Simulation summary

[DFT (PBE)] Pb3ZrTi2O9 in P4/mmm: ΔEf = -2.3 eV per atom
[PET-OMat-S (machine-learned potential)] ordered PbHgS₁.₇₅Se₀.₂₅ in #8: ΔEf = -0.3 eV per atom
[DFT-LDA] MgSiSb2 in R3m: ΔEf = 0.1 eV per atom
[DFT (PBE)] AgFe₂LiO₄ in #10 (remark: doubtful): ΔEf = -1.0 eV per atom
[PW91] ordered Zr₀.₅Ti₀.₅Si in #31 (remark: doubtful: it includes the strain energy of another functional's geometry): ΔEf = -0.8 eV per atom
[PBEsol+D3(BJ)] ordered Sn₀.₅Ge₀.₂₅Si₀.₂₅O₂ in #35 (remark: doubtful: it includes the strain energy of another functional's geometry): ΔEf = -2.0 eV per atom
[PET-OMat-S (machine-learned potential)] ordered Ga₀.₇₅Al₀.₂₅As in #9: ΔEf = -0.4 eV per atom
[DFT-LDA] ruthenium diselenide in #164: ΔEf = -0.2 eV per atom; vs lab value: RuSe2 (Pa-3): formation enthalpy -170.55 kJ/mol, or -0.5892 eV/atom
[vdW-DF-cx] ordered CoNiSi₀.₅Ge₀.₅ in #6 (remark: doubtful: it includes the strain energy of another functional's geometry): ΔEf = -0.4 eV per atom
[vdW-DF2] nickel monoarsenide in #36 (remark: doubtful): ΔEf = 0.0 eV per atom; vs lab value: NiAs (hexagonal, P63/mmc): formation enthalpy -72 kJ/mol (298 K)
[PET-OMat-S (machine-learned potential)] ordered RbCl₀.₆Br₀.₄ in #71: ΔEf = -2.0 eV per atom
[rev-vdW-DF2] TaMoSe3Te in P3m1: ΔEf = -0.6 eV per atom
[PW91] Li2TaNbO6 in R3 (remark: doubtful: it includes the strain energy of another functional's geometry): ΔEf = -2.8 eV per atom
[DFT (PBE)] B2 HgMn (remark: doubtful: it includes the strain energy of another functional's geometry): ΔEf = 0.3 eV per atom; vs lab value: formation enthalpy -1 kcal/mol
[DFT (PBE)] Ba2TiSnO6 in P4/mmm: ΔEf = -2.6 eV per atom
[PET-OMat-S (machine-learned potential)] I₂P₂RuW in #187 (remark: doubtful: it includes the strain energy of another functional's geometry): ΔEf = 0.3 eV per atom
[PBE+U] LaCr7O12 in C2/m: ΔEf = -2.4 eV per atom
[DFT-LDA] sodium metagermanate in #36 (remark: doubtful: it includes the strain energy of another functional's geometry): ΔEf = -2.0 eV per atom
[DFT (PBE)] Cu₃SeTe₂ in #187: ΔEf = 0.1 eV per atom
[DFT (PBE)] AlFeY in #38: ΔEf = -0.3 eV per atom
[DFT-LDA] FeI₆Pb₂ in #225: ΔEf = -0.5 eV per atom
[DFT (PBEsol)] As₂MgO₇Zn in #5, ordered C2 structure with 33% unlike-atom pairs: ΔEf = -1.7 eV per atom
[rev-vdW-DF2] ReSSe in #186: ΔEf = -0.3 eV per atom
[DFT (PBEsol)] ordered Cd₀.₇₅Zn₀.₂₅Te in #156: ΔEf = -0.4 eV per atom
[MS2] ordered Hf₀.₅Ti₀.₅Si₂ in #38 (remark: doubtful: it includes the strain energy of another functional's geometry): ΔEf = -0.4 eV per atom
[MACE-MPA-0 (machine-learned potential)] corundum-type dititanium trioxide: ΔEf = -3.0 eV per atom; vs lab value: formation enthalpy -1521.9 kJ/mol
[DFT-LDA] ordered Cd₀.₅Zn₀.₅O in #156: ΔEf = -1.5 eV per atom
[optB86b-vdW] AlRu₂Ti in #123 (remark: doubtful: it includes the strain energy of another functional's geometry): ΔEf = -0.7 eV per atom
[DFT (PBE)] Cs2AgSbI6 in P4/mmm: ΔEf = -0.9 eV per atom
[optB86b-vdW] S₄VW in #8 (remark: doubtful: it includes the strain energy of another functional's geometry): ΔEf = -1.0 eV per atom
[PET-MAD-S 1.6 (machine-learned potential)] Ta2Se5 in Cmmm: ΔEf = -0.5 eV per atom
[DFT (PBEsol)] ordered CaZr₀.₅Ti₀.₅O₃ in #123: ΔEf = -3.2 eV per atom